We ran r2SCAN+rVV10 on the reaction Zr-O-H* + HfCl4 → Zr-O-HfCl3* + HCl (next cycle's ligand exchange; following O-H* + ZrCl4 → O-ZrCl3* + HCl and then O-ZrCl3* + H2O → O-ZrCl2(OH)* + HCl and then O-ZrCl2(OH)* + H2O → O-ZrCl(OH)2* + HCl and then O-ZrCl(OH)2* + H2O → O-Zr(OH)3* + HCl; the grafted Zr is bonded to one O and one OH of the surface) on α-cristobalite SiO2(101) with 4.9 single silanols per nm² (1.63 nm² cell) and found that its Bader charge of the reacting Hf atom at the transition state is 2.55 e and its Bader charge of the reacting Cl atom at the transition state is -0.38 e.
When the reaction O-H* + O-Hf(NEtMe)3* → (O)2Hf(NEtMe)2* + HNEtMe (later ligand exchange; following O-H* + Hf(NEtMe)4 → O-Hf(NEtMe)3* + HNEtMe; the grafted Hf is bonded to two O of the surface) on hydroxylated m-HfO2(-111), OH_t = 2.3 nm⁻² and OH_br = 2.3 nm⁻² (t = terminal, br = bridging) (1.31 nm² surface cell) is calculated with r2SCAN+rVV10 (remark: not checked against measurements), the reaction energy (to the separated products) is 1.58 eV, the reaction energy (to the separated products, at the best site found) is 1.03 eV, the reaction energy (to the adsorbed products, before desorption) is 0.69 eV and the desorption energy of the gaseous product is 0.89 eV.
We ran rev-vdW-DF2 on layer of F adatoms on the (0001) surface of Ru (surface cell area 1.02 nm²) and found that its mean formation energy per adsorbate (15.7 per nm², against F2(g)) is -2.67 eV and its mean formation energy per adsorbate (19.6 per nm², against F2(g)) is -2.19 eV.
When Ni on the B site (NiB) in h-BN is calculated with HSE06 hybrid DFT (remark: less sure for a partly filled d or f shell; a charge may not be stable; the host's gap may be too narrow; this method missed its lab check), the transition level above valence band (-1/-2) is 5.46 eV and the transition level below conduction band (-1/-2) is 0.05 eV.
We ran r2SCAN meta-GGA on Cl substituting for Cu at the coincidence interface of Al-terminated θ-CuAl2(001) with TiN(001) (areal solute density 1/0.72 nm⁻², commensurate 1:4 surface cells, θ = 0°, ε(TiN) = 0.3%, 0.3%) (remark: this method missed its lab check; an idealized interface, with no sites tried inside the TiN) and found that its Rice-Wang change in the work of separation per solute atom (negative if embrittling) (solute on the CuAl2 fracture surface) is -2.11 eV and its change in the work of separation per area (solute on the CuAl2 fracture surface) is -0.47 J/m².
When the reaction Ru(acac)(CO)2* → Ru(acac)(CO)* + CO* on Ru/Si-terminated CsCl-type RuSi(110) (acac: acetylacetonate) is calculated with RPBE//rev-vdW-DF2, the activation barrier from the adsorbed reactant is 0.04 eV.
We ran r2SCAN+rVV10 on rescaled rev-vdW-DF2 geometries on one S dopant at a first-layer Ir lattice site of the Ir(111) slab (relaxed S position: off-site) (remark: the same calculation in rev-vdW-DF2 missed its lab check on pure metals) and found that its substitution energy (S taken from gaseous H2S minus H2, Ir returned to solid Ir) is -0.26 eV and its segregation energy (from the like site 4.4 Å deep, negative if this site is favored) is -2.90 eV.
When a Si dangling bond (backed by two Si and one O) (charge +1; 1.0 Å into the Si from the Si/SiO2 interface at the channel's lower face; nearest its centre are Si at 0.0 Å, O at 1.6 Å and Si at 2.3 Å) in a stack of aluminum-doped HfO2/SiO2 on (001) silicon is calculated with PBEsol on HSE06 geometries (remark: atoms' shifts narrowly missed their lab check; one small model of the interface), the initial-state Si 2p binding-energy shift caused by the defect (mean over 2 atoms 3.8 Å from the defect's centre) is 0.33 eV, the initial-state Si 2p binding-energy shift caused by the defect (mean over 2 atoms 3.9 Å from the defect's centre, the lower in value of 2 sorts there) is 0.31 eV, the initial-state Si 2p binding-energy shift caused by the defect (one atom 3.9 Å from the defect's centre, the higher in value of 2 sorts there) is 0.43 eV, the initial-state Si 2p binding-energy shift caused by the defect (one atom 4.0 Å from the defect's centre, the lower in value of 2 sorts there) is 0.30 eV, the initial-state Si 2p binding-energy shift caused by the defect (one atom 4.0 Å from the defect's centre, the higher in value of 2 sorts there) is 0.37 eV and the initial-state O 1s binding-energy shift caused by the defect (one atom 4.1 Å from the defect's centre) is 0.32 eV.